Calculated properties

Q: What does MACE-MPA-0 (machine-learned potential) give for Cs2TaNbO6 (Imm2) (remark: without LO-TO splitting)?
A: The highest zone-center phonon frequency is 856 cm-1.

Q: What does r2SCAN give for AlPTe3Se (P1) (remark: without LO-TO splitting)?
A: The highest zone-center phonon frequency is 387 cm-1.